| Crystal | Space group | Theory | Lowest zone-center optical phonon frequency (negative if imaginary) [1/cm] |
|---|---|---|---|
| NbCo$_5$ | P$\bar{6}$2m | PET-OMat-S (machine-learned potential) | 146.5 |